Simulation summary

At the r2SCAN level, interstitial H near the interface of Al2O3 on Al0.25Ga0.75N(0001) (2.4 Å into the Al0.25Ga0.75N from interface 2, the N face, (000-1), of Al0.25Ga0.75N against Al2O3, bonded to 1 N at charge +1, bonded to 2 Al + 1 Ga at charge -1) (remark: one site in one model; shallow levels aren't counted) shows an equilibrium charge state with EF = E_VBM of Al0.25Ga0.75N of 1 e and an equilibrium charge state with EF at the conduction band edge of Al0.25Ga0.75N of -1 e.